DFT results

| Crystal | Case | Method | Remark | Result |
|---|---|---|---|---|
| amorphous HfO2 film surface with an areal OH density of 6.7/nm² | reaction Hf(NEtMe)4 → HfC12H32N4(H)* (in which the surface's O-H bond parts, with what it took from the surface in brackets; Hf(NEtMe)4 = tetrakis(ethylmethylamido)hafnium) at a full inhibitor layer of aniline (bound by aniline + OH* → C6H6N* + H2O; 4.2 per nm²), less one molecule per cell,, supercell area of 1.19 nm² | HSE06-D3(BJ)//r2SCAN+rVV10 | not checked against measurements; one patch of a glass that a learned potential made | TS energy relative to separated reactants -0.72 eV; change in transition-state energy due to the inhibitor (inhibited − uninhibited, most favorable site on each) 1.03 eV; adsorbed-product state energy with respect to the isolated reactants -1.18 eV |
| bare (110) face of tungsten | reaction Mo(CO)6 → Mo(CO)6* (between the inhibitors) at a full inhibitor layer of 2,2,6,6-tetramethyl-3,5-heptanedione (enol) (bound by Hthd → C11H19O2* + ½ H2; 1.3 per nm²), supercell area of 1.48 nm² | rev-vdW-DF2//r2SCAN+rVV10 | not checked against measurements; the top may be a constrained point on the way into the layer | TS energy relative to separated reactants 0.93 eV |
| bare Ru(0001) | reaction [C2H5O]* + Ru(tmm)(CO)3 → [C2H5O]Ru(tmm)(CO)2* + CO (Ru(tmm)(CO)3 = tricarbonyl(trimethylenemethane)ruthenium) at a full inhibitor layer of ethanol (bound by EtOH → C2H5O* + ½ H2; 5.7 per nm²), 1.57 nm² cell | r2SCAN+rVV10 | not checked against measurements; from a constrained structure, not a true saddle | TS energy relative to separated reactants 3.33 eV; Ea from the adsorbed state 3.80 eV |
| H-terminated Si(100)-(2×1), one H per surface dimer atom | reaction MoOCl4 → MoOCl3* + Cl* (opening one of the surface's Si-Si bonds), supercell area of 1.18 nm² | rev-vdW-DF2//r2SCAN+rVV10 | r2SCAN+rVV10 missed its lab check on barriers; a higher saddle may lie on the way; a spin crossing wasn't calculated; from a constrained structure, not a true saddle; its electronic state is in doubt; the path was followed in a higher electronic state | TS energy relative to separated reactants -1.08 eV |
| bare (110) face of molybdenum | reaction MoO2Cl2 → MoO2Cl* + Cl* at a full inhibitor layer of methanesulfonic acid (bound by MeSO3H → CH3SO3* + ½ H2; 5.9 per nm²), less one molecule per cell,, supercell area of 1.54 nm² | r2SCAN+rVV10 | not checked against measurements; its electronic state is in doubt; the inhibitors move aside, over an unknown barrier; the reference layer relaxed to a lower form | TS energy relative to separated reactants -0.79 eV; Ea from the adsorbed state 0.55 eV |
| hydrogenated amorphous silicon carbonitride (SiCN:H) with 39% H (modelled as Si36N22C28H54) | reaction Si-H + H2O → Si-OH + H2 of one molecule with one Si-H bond, at one 1.49 Å bond picked for a low transition state, with the attacked Si bonded to 1 H, 2 N and 1 C, and the leaving H to 1 Si | rev-vdW-DF2 on r2SCAN+rVV10 geometries | barely checked against measurements; the glass is a bond-switching model; other bonds change too; probably about 0.2 eV too low, to judge by coupled cluster on molecules | relative TS energy ΔETS (w.r.t. the gas-phase reactant and guest-free glass) 1.08 eV; activation energy Ea from the lowest-energy pre-reaction state at the bond 1.48 eV |
| clean TiN (100) facet | reaction [C5H4N]* + Mo(PhEt)2 → [C5H4N]Mo(PhEt)* + PhEt (Mo(PhEt)2 = bis(ethylbenzene)molybdenum) at a full inhibitor layer of pyridine (bound by pyridine → C5H4N* + ½ H2; 4.5 per nm²), less one molecule per cell,, supercell area of 1.78 nm² | r2SCAN+rVV10 | not checked against measurements; a structure isn't fully relaxed; from a constrained structure, not a true saddle | TS energy relative to separated reactants 1.94 eV |
| (100)-oriented CoO with a clean surface | ligand transfer O* + SF4 → O-SF3* + F*, which hands F to a top Co atom (originally bonded to 5 O), cell area 1.42 nm² | r2SCAN+rVV10 | not checked against measurements; a higher saddle may lie on the way | TS energy relative to separated reactants -0.89 eV; Eb,rev 0.33 eV |
| bare (111) face of copper | reaction [C5H4N]* + Hf(OtBu)4 → OtBu* + [C5H4N]Hf(OtBu)3* (Hf(OtBu)4 = tetrakis(tert-butoxo)hafnium) at a full inhibitor layer of pyridine (bound by pyridine → C5H4N* + ½ H2; 4.7 per nm²), supercell area of 1.48 nm² | rev-vdW-DF2//r2SCAN+rVV10 | not checked against measurements; a surface atom is drawn up, over an unknown barrier; from a constrained structure, not a true saddle | TS energy relative to separated reactants 4.01 eV; Ea from the adsorbed state 4.74 eV |
| clean C54-TiSi2(001) surface | reaction Mo(MeCp)(CO)2(NO) → O* + C8H7MoNO2* (Mo(MeCp)(CO)2(NO) = dicarbonyl(methylcyclopentadienyl)(nitrosyl)molybdenum), supercell area of 1.57 nm² | rev-vdW-DF2//r2SCAN+rVV10 | r2SCAN+rVV10 missed its lab check on barriers; other bonds change too; the slab has a lower form | TS energy relative to separated reactants -4.08 eV |
| amorphous SiO2 film surface with an areal OH density of 4.1/nm² | reaction O-H* + Ru(EtCp)2 → O-Ru(EtCp)* + EtCpH (Ru(EtCp)2 = bis(ethylcyclopentadienyl)ruthenium) at a full inhibitor layer of 2,2,6,6-tetramethyl-3,5-heptanedione (enol) (bound by Hthd + OH* → C11H19O2* + H2O; 1.4 per nm²), supercell area of 1.45 nm² | r2SCAN+rVV10 | not checked against measurements; one patch of a glass that a learned potential made; the reference layer relaxed to a lower form; the slab has a lower form | TS energy relative to separated reactants 2.33 eV; Ea from the adsorbed state 3.19 eV; adsorbed-product state energy with respect to the isolated reactants 1.62 eV; reaction energy from the separated reactants to the separated products 3.04 eV |
| amorphous Al2O3 with 7.2 OH per nm² | reaction [C2H3O2]* + Mo(MeCp)(CO)2(NO) → [C2H3O2]Mo(MeCp)(CO)(NO)* + CO (Mo(MeCp)(CO)2(NO) = dicarbonyl(methylcyclopentadienyl)(nitrosyl)molybdenum) at a full inhibitor layer of acetic acid (bound by AcOH + OH* → C2H3O2* + H2O; 5.4 per nm²), 1.11 nm² cell | HSE06-D3(BJ)//r2SCAN+rVV10 | not checked against measurements; from a constrained structure, not a true saddle; one patch of a glass that a learned potential made; the reference layer relaxed to a lower form; the slab has a lower form | TS energy relative to separated reactants 1.06 eV; Ea from the adsorbed state 1.71 eV |
| otherwise H-saturated 4H-SiC(0001) | reaction B(CH3)3(g) → B(CH3)2* + CH3* (dissociative adsorption) at two neighbouring top atoms (bare Si and bare Si), surface supercell of 0.98 nm² | HSE06-D3(BJ)//r2SCAN+rVV10 | r2SCAN+rVV10 missed its lab check on barriers; a spin crossing wasn't calculated; its electronic state is in doubt | transition state energy with respect to the isolated reactants -0.96 eV |
| Si-rich a-SiN:H with 13 at.% H (Si52N56H16 model) | reaction Si-N + HF → Si-F + H-N of one molecule with one Si-N bond, a single typical 1.75 Å bond between the attacked Si (bound to 4 N) and the leaving N (bound to 3 Si, angles to the bond 118° and 127°) | r2SCAN+rVV10 | barely checked against measurements; the glass is a bond-switching model; probably about 0.2 eV too low, to judge by coupled cluster on molecules; the attacked bond doesn't fully break; a higher saddle may lie on the way | relative TS energy ΔETS (w.r.t. the gas-phase reactant and guest-free glass) 1.01 eV; activation energy Ea from the lowest-energy pre-reaction state at the bond 1.63 eV |
| amorphous SiC:H with a hydrogen content of 42 at.% (simulation cell Si40C44H60) | reaction Si-CH3 + NH3 → Si-NH2 + CH4 of one molecule with one Si-CH3 bond, single typical site, bond length 1.89 Å, first shell of target Si: 4 C, of leaving C: 3 H and 1 Si, angles to the bond at C: 104°, 109°, 122° | PBE0-D3(BJ) on r2SCAN+rVV10 geometries | barely checked against measurements; the glass is a bond-switching model; probably about 0.2 eV too low, to judge by coupled cluster on molecules | relative TS energy ΔETS (w.r.t. the gas-phase reactant and guest-free glass) 2.40 eV; activation energy Ea from the lowest-energy pre-reaction state at the bond 2.76 eV |
| a-SiOCN containing 11 at.% H (Si40O40N18C10H14 cell) | reaction Si-C + HF → Si-F + H-C of one molecule with one Si-C bond, for cleavage of one typical 1.88 Å bond between the Si under attack (bound to 2 O, 1 N, 1 C) and the departing C (bound to 2 H, 2 Si, at 106°, 106° and 129° to that bond) | r2SCAN+rVV10 | barely checked against measurements; the glass is a bond-switching model; probably about 0.2 eV too low, to judge by coupled cluster on molecules | relative TS energy ΔETS (w.r.t. the gas-phase reactant and guest-free glass) 1.47 eV; activation energy Ea from the lowest-energy pre-reaction state at the bond 1.90 eV |
| Zr2Al2O7 with an amorphous structure | reaction Zr-O + H2O → Zr-OH + H-O of one molecule with one Zr-O bond, single typical site, bond length 2.28 Å, first shell of target Zr: 8 O, of leaving O: 2 Al and 2 Zr, angles to the bond at O: 99°, 102°, 135° | rev-vdW-DF2 on r2SCAN+rVV10 geometries | barely checked against measurements; a learned potential made the glass; other bonds change too; probably about 0.2 eV too low, to judge by coupled cluster on molecules; the search is unsure in glasses with a metal; the highest of 2 saddles; the attacked bond doesn't fully break; a higher saddle may lie on the way | relative TS energy ΔETS (w.r.t. the gas-phase reactant and guest-free glass) 2.30 eV; activation energy Ea from the lowest-energy pre-reaction state at the bond 0.31 eV |
| amorphous MoO3 with 4.1 OH/nm² (model of the native oxide on Mo) | reaction [C4H9S]* + MoCl5 → Cl* + [C4H9S]MoCl4 at a full inhibitor layer of butanethiol (bound by BuSH + OH* → C4H9S* + H2O; 4.1 per nm²), less one molecule per cell,, supercell area of 1.46 nm² | r2SCAN+rVV10 | not checked against measurements; one patch of a glass that a learned potential made | TS energy relative to separated reactants -0.21 eV; Ea from the adsorbed state 0.66 eV |
| organosilicate glass (SiCOH) in porous form (methyl:Si = 2:3, cell formula Si27C18O45H54) | reaction Si-O + NH3 → Si-NH2 + H-O of one molecule with one Si-O bond, at a typical Si–O–Si linkage of 152°, breaking bond 1.62 Å, target Si bonded to 3 O and 1 C, leaving O to 2 Si | PBE0-D3(BJ) on r2SCAN+rVV10 geometries | barely checked against measurements; the glass is a bond-switching model; probably about 0.2 eV too low, to judge by coupled cluster on molecules | relative TS energy ΔETS (w.r.t. the gas-phase reactant and guest-free glass) 1.60 eV; activation energy Ea from the lowest-energy pre-reaction state at the bond 1.98 eV |
| amorphous Si3N4 with 4.3×10¹⁴ cm⁻² NH2 and 4.3×10¹⁴ cm⁻² NH | reaction N-H* + Ru(tmm)(CO)3 → N-Ru(CO)3(tmm·H)* (Ru(tmm)(CO)3 = tricarbonyl(trimethylenemethane)ruthenium) at a full inhibitor layer of butanal (bound by butanal → C4H8O*; 0.9 per nm²), supercell area of 1.16 nm² | optB88-vdW//r2SCAN+rVV10 | not checked against measurements; from a constrained structure, not a true saddle; its edge-sharing tetrahedra may be unusually reactive; one patch of a glass that a learned potential made; the slab has a lower form; the true top may be higher | TS energy relative to separated reactants 0.01 eV; Ea from the adsorbed state 0.92 eV; change in transition-state energy due to the inhibitor (inhibited − uninhibited, most favorable site on each) -0.12 eV |
| borophosphosilicate glass with three B and two P to 14 Si (modelled as Si28B6P4O75) | reaction P-O + H2O → P-OH + H-O of one molecule with one P-O bond, at one 1.57 Å bond picked as typical, with the attacked P bonded to 4 O, and the leaving O to 1 P and 1 Si at an angle of 127° to the bond | r2SCAN on r2SCAN+rVV10 geometries | barely checked against measurements; the glass is a bond-switching model; other bonds change too; probably about 0.2 eV too low, to judge by coupled cluster on molecules; the highest of 3 saddles; the H passes by way of another atom; a higher saddle may lie on the way | relative TS energy ΔETS (w.r.t. the gas-phase reactant and guest-free glass) 1.44 eV |
| amorphous Ta2O5 film surface with an areal OH density of 4.7/nm² | reaction O-[C5H13O2Si]* + Hf(NMe2)4 → O-Hf(NMe2)3* + [C5H13O2Si]NMe2 (Hf(NMe2)4 = tetrakis(dimethylamido)hafnium) at a full inhibitor layer of trimethoxy(propyl)silane (bound by Si(nPr)(OMe)3 + H* → SiC5H13O2* + CH4O; 1.6 per nm²), supercell area of 1.27 nm² | HSE06-D3(BJ)//r2SCAN+rVV10 | not checked against measurements; an unconfirmed saddle; one patch of a glass that a learned potential made; the slab has a lower form | TS energy relative to separated reactants 1.03 eV; Ea from the adsorbed state 2.02 eV |